Simulation summary

| crystal | theory | remark | result |
|---|---|---|---|
| Cmc21 Ge2ON2(110) on Fm-3m LaN(100) | r²SCAN+rVV10 | - | interfacial work of separation 2.49 J/m²; shortest distance across the interface 1.88 Å; interface dipole 2.58 eV |
| Co$_2$Al$_9$(001) [P2$_1$/c]/YCu$_5$(0001) [P6/mmm] junction | r²SCAN+rVV10 | - | shortest distance across the interface 2.32 Å |
| Im-3m Na(110) on Fm-3m Co2MnAl(110) | r²SCAN+rVV10 | - | interfacial work of separation 1.45 J/m²; shortest distance across the interface 2.78 Å; contact potential difference Φ(Na) − Φ(Co$_2$MnAl) -1.80 eV |
| Pm-3m PrMg(110) on P4/mmm MnIr(112) | r²SCAN+rVV10 | - | interfacial work of separation 3.50 J/m²; shortest distance across the interface 2.79 Å; contact potential difference Φ(PrMg) − Φ(MnIr) -0.988 eV |
| KO(111) [Cmce]/CaMg$_2$Sb$_2$(0001) [P-3m1] junction | r²SCAN+rVV10 | - | interfacial work of separation 1.01 J/m²; shortest distance across the interface 2.07 Å; interface dipole -3.57 eV |
| P4/mmm BaNb7O9(001) on P63/mmc AuSn(10-11) | r²SCAN+rVV10 | - | interfacial work of separation 1.10 J/m²; shortest distance across the interface 2.20 Å; contact potential difference Φ(BaNb$_7$O$_9$) − Φ(AuSn) -3.43 eV |
| vertical BN/MoSTe heterostructure of monolayers | HSE06 with r²SCAN's spin-orbit shift | - | theoretical band gap E$_g$ of MoSTe 1.49 eV; theoretical band gap E$_g$ of BN 5.65 eV |
| Ni$_3$P(110) [I-4]/CsH(100) [Fm-3m] interface | r²SCAN+rVV10 with HSE06 band edges | this method failed a lab check: a barrier's change between two metals on one substrate | electron barrier height 0.397 eV; hole barrier height 2.82 eV |
| CoSi$_2$(110) [Fm-3m]/Ca$_2$Ga$_2$O$_5$(010) [Ima2] junction | r²SCAN+rVV10 | - | shortest distance across the interface 1.73 Å; interface dipole 0.945 eV |
| Pnma Sb2Se3(100) on P21/c TaON(111) | r²SCAN+rVV10 | - | interfacial work of separation 0.435 J/m²; shortest distance across the interface 2.35 Å; interface dipole -0.443 eV |
| I4/mmm Na2HgO2(001) on P-1 HfZrO4(001) [baddeleyite (001)] | r²SCAN+rVV10 | - | interfacial work of separation 0.877 J/m²; shortest distance across the interface 1.97 Å; interface dipole -2.75 eV |
| Pb(110) [Fm-3m]/ZrGeTe$_4$(010) [Cmc2$_1$] junction | r²SCAN+rVV10 | - | shortest distance across the interface 2.99 Å; interface dipole -0.553 eV |
| cubic spinel zinc indate | r2SCAN | - | crystal density 6.71 g cm⁻³; E$_{hull}$ (compound itself excluded from the hull) 33 meV/atom; cohesive energy (E$_{coh}$) 4.28 eV per atom |
| Ca$_2$Ge(001) [Pnma]/Al$_2$O$_3$(01-12) [R-3c] junction | r²SCAN+rVV10 | - | interfacial work of separation 1.13 J/m²; shortest distance across the interface 2.33 Å; interface dipole -0.332 eV |
| Fd-3m LaRh2(110) on Immm Ti3B4(001) | r²SCAN+rVV10 | - | interfacial work of separation 4.13 J/m²; shortest distance across the interface 2.23 Å; contact potential difference Φ(LaRh$_2$) − Φ(Ti$_3$B$_4$) 0.0130 eV |
| P63/mmc Ti2AlN(10-10) on P-6m2 WC(10-10) | r²SCAN+rVV10 | - | interfacial work of separation 3.03 J/m²; shortest distance across the interface 2.05 Å; contact potential difference Φ(Ti$_2$AlN) − Φ(WC) -1.39 eV |